First-principles data

Ni2Sc5Y2 in Cmce, No. 64 by r²SCAN -> number of electrons in occupied 4d states per Y atom 2.2, EF-referenced center of mass of the occupied Y 4d partial DOS -0.87 eV, number of electrons in occupied 3d states per Sc atom 1.8, EF-referenced center of mass of the occupied Sc 3d partial DOS -1.34 eV, number of electrons in occupied 3d states per Ni atom 8.9, EF-referenced center of mass of the occupied Ni 3d partial DOS -2.26 eV
AmCs4O4 in C2/m, No. 12 by r²SCAN -> energy above the convex hull 0.0 meV/atom, E_coh 3.68 eV atom⁻¹, density ρ 6.19 g/cm³, ΔHf (incl. SOC) -1.903 eV atom⁻¹
Cl3Fr2K5O2 in I4/mmm, No. 139 by r²SCAN with spin–orbit coupling -> SOC-corrected r2SCAN band gap 1.40 eV
HfZrSbAs in P63mc by r²SCAN -> incompressibility 117 GPa
Nb2Ni2Ru in P4/mbm by r²SCAN -> incompressibility 237 GPa
InLa2Pd4Si3 in P-4m2, No. 115 by r²SCAN -> ε1 at 633 nm -2.7, ε2 at 633 nm 13
Cl6Cu2NaPb in P1, No. 1 by r²SCAN+rVV10 -> unsigned on-site spin magnetic moment (Cu, w/ SOC) 0.35 Bohr magnetons, net spin moment with SOC 1.00 μB per formula unit
Al2LaRh2 in P4/nmm, No. 129 by r²SCAN -> average imaginary part of the interband relative permittivity (800–2500 nm) 40
Cu3Ga2O18Se6 in P21/c, No. 14 by r²SCAN -> dE_g/dP 18.0 meV/GPa, calculated dE_g/d ln V -1.04 eV, calculated aV (lowest direct gap) -1.04 eV, logarithmic volume derivative of the magnetic moment 0.00, bulk modulus (K) 58.0 GPa
Bi2Ga2Sc5 in Cmce, No. 64 by r²SCAN -> net spin moment with SOC 0.91 μB per formula unit
La2O5PtSr in P4/mbm, No. 127 by r²SCAN -> average atomic basin volume of strontium from Bader analysis 18.3 Å³, average atomic basin volume of lanthanum from Bader analysis 17.1 Å³, average atomic basin volume of platinum from Bader analysis 19.4 Å³, average atomic basin volume of oxygen from Bader analysis 13.2 Å³
BaYZn3CoO7 in Cmc21 by r²SCAN+U -> VB1–VB2 splitting in the spin channel of the VBM 0.00 eV
Am2K3NaO6 in C2/c, No. 15 by r²SCAN -> opposite-spin valence band edge below the VBM 2.03 eV, CBM offset between the two spin channels 2.11 eV
CaIn6La5 in Cmmm, No. 65 by r²SCAN -> plasma frequency 3.04 eV, rms electron group velocity at EF 4.61 ×10⁵ m/s, ρλ 28.2 ×10⁻¹⁶ Ω m², lowest plasma frequency ωp 2.92 eV, ωp,max 3.17 eV, ρ × λ (best axis) 25.6 ×10⁻¹⁶ Ω m²
KAlO2 (potassium metaaluminate) in Pbca, No. 61 by r²SCAN -> Al–O nearest-neighbor distance 1.76 Å, K–O nearest-neighbor distance 2.68 Å
Al4Cu2Ni in I4/mmm, No. 139 by r²SCAN -> magnitude of CQ(Cu) 11.6 MHz, highest Cu NQR frequency 6.28 MHz, main component Vzz of the EFG tensor at Al 2.35 ×10²¹ V/m², Al quadrupolar asymmetry parameter ηQ 0.34, magnitude of CQ(Al) 8.33 MHz, highest Al NQR frequency 2.44 MHz